DFT results

| crystal | symmetry | case | functional | remark | theoretical minimum vertical gap between the valence and conduction bands [eV] | experiment |
|---|---|---|---|---|---|---|
| HgCl2 | Pnma | - | BEEF-vdW | it relaxed far from the starting structure | 3.05 | band gap = 4.4 eV |
| B1 RbF | - | r2SCAN-optimized structure | HSE06 | - | 7.78 | band gap = 10.3 eV (NaCl structure) |